DFT results

CIn2O (R-3m) ((0001)-plane biaxial strain: +0.8%) was studied in DFT-r2SCAN, where its relative change in the (0001) interplanar spacing equals -0.505 %.
Si3Sn4 (R3m) ((0001)-plane biaxial strain: +2%) was studied in DFT-r2SCAN, where its relative change in the (0001) interplanar spacing equals -0.894 %.